According to LDA (VWN), CrNb₂CN₂ (space group Immm, #71) has a N(E) within ~0.4 eV of EF of 0.509 states/eV per atom and a largest local magnetic moment (spin contribution) of 1.992 μB.
According to DFT (r2SCAN), Sc4Zn3CdSn4 (space group Imm2) has a N(E) within ~0.4 eV of EF of 0.404 states/eV per atom.
According to mBEEF, La₂SbSe (space group C2/m, #12) has a N(E) within ~0.4 eV of EF of 0.503 states/eV per atom.
At the LAK level, IrSi (space group Pnma, #62) (using the NiSi cell parameters) shows a N(E) within ~0.4 eV of EF of 0.433 states/eV per atom.
According to DFT-PBEsol, Sn₂C (space group I4̄m2, #119) has a N(E) within ~0.4 eV of EF of 0.343 states/eV per atom and a maximum zone-centre vibrational frequency of the computational cell of 627.1 1/cm.
According to DFT-PBEsol, AgInSeS (space group Pm) has a N(E) within ~0.4 eV of EF of 0.094 states/eV per atom, an isotropic shear modulus μ (Hill approximation) of 13.03 GPa, an isotropic Young's modulus in the Voigt–Reuss–Hill (VRH) scheme of 36.17 GPa, a maximum zone-centre vibrational frequency of the computational cell of 333.5 1/cm, a mixing energy relative to AgInS₂ and AgInSe₂ in the Pmn21 structure of 2.680 meV/atom and a Poisson's ratio (Hill) of 0.388.
At the DFT (r2SCAN) level, Ag2PbSe2Te (space group Cmc21) shows a N(E) within ~0.4 eV of EF of 0.366 states/eV per atom.
According to MS0, Nb2Co3Ni3 (space group C222) has a N(E) within ~0.4 eV of EF of 0.544 states/eV per atom, a spin polarisation near the Fermi level of -24.76 % and a largest local magnetic moment (spin contribution) of 1.590 μB.
According to hybrid DFT (HSE06), TiTaNbAl₉ (space group Fmm2, #42) has a N(E) within ~0.4 eV of EF of 0.219 states/eV per atom.
According to LDA (VWN), Ti₆CoCuRh₄ (space group I4/mmm, #139) has a N(E) within ~0.4 eV of EF of 1.252 states/eV per atom, a spin polarisation near the Fermi level of 2.97 % and a largest local magnetic moment (spin contribution) of 0.504 μB.
At the DFT (r2SCAN) level, Hf₂TeSe (space group Imma, #74) shows a N(E) within ~0.4 eV of EF of 0.579 states/eV per atom.
At the r2SCAN+SOC level, Ba₂MgZnAl (space group Cm, #8) shows a N(E) within ~0.4 eV of EF of 0.671 states/eV per atom and a mixing energy relative to Ba₂Zn₂Al and Ba₂Mg₂Al in the Immm structure of 19.49 meV/atom.
At the DFT (r2SCAN) level, Ti3MoWAl (space group I4/mmm) shows a N(E) within ~0.4 eV of EF of 0.959 states/eV per atom.
According to AM05, CuPSe (space group Pnma, #62) has a N(E) within ~0.4 eV of EF of 0.205 states/eV per atom.
At the hybrid DFT (HSE06) level, Pt₄AlGa₃Ge₄ (space group P4̄3m, #215) shows a N(E) within ~0.4 eV of EF of 0.256 states/eV per atom and a mixing energy relative to PtAlGe and PtGaGe in the F4̄3m structure of -0.089 meV/atom.
At the DFT (r2SCAN) level, Ta₄Mo₃Pt (space group Pmmm, #47) shows a N(E) within ~0.4 eV of EF of 0.581 states/eV per atom and a maximum zone-centre vibrational frequency of the computational cell of 252.2 1/cm.